Task: estimate the r²SCAN result for K3Au2Br5 (space group I4/mmm) (remark: doubtful: the gap is so narrow that the bands may be inverted).
Answer: hole mass (harmonic mean over directions) 1.777 m_e

Q: What does GGA-PBEsol give for Al2SnO5 (space group Pnnm, #58)?
A: The hole mass (harmonic mean over directions) is 2.302 m_e.

Q: What does r2SCAN+D3(BJ) give for ZrPt2Se6 (space group C2/m) (-2.4% biaxial strain in the (001) plane)?
A: The hole mass (harmonic mean over directions) is 0.616 m_e, the energy relative to the unstrained cell is 6.797 meV/atom and the mean in-plane stress, positive in tension is -2.012 GPa.

Task: estimate the HSE03+SOC result for C4H5N3Se (space group P-1, #2) (cell parameters taken from C4H5N3S) (remark: doubtful).
Answer: hole mass (harmonic mean over directions) 2.721 m_e

Q: What does MGGAC give for InAlS2 (space group C2/c, #15)?
A: The hole mass (harmonic mean over directions) is 0.204 m_e.

Task: estimate the HLE17 result for CaMgPH (space group R-3m) (+1% biaxial strain in the (0001) plane).
Answer: hole mass (harmonic mean over directions) 0.589 m_e

Q: What does OFR2 give for NaRbLa2O4 (space group P-6m2, #187) (remark: doubtful)?
A: The hole mass (harmonic mean over directions) is 1.724 m_e.

Q: What does BEEF-vdW give for BaSr3O3 (space group Imm2) (-0.5% biaxial strain in the (001) plane)?
A: The hole mass (harmonic mean over directions) is 0.567 m_e.